{"formula": "Ba2AgO2F2", "sg": "I4/mmm", "xc": "DFT (r2SCAN)", "heat of formation [eV per atom]": -2.71}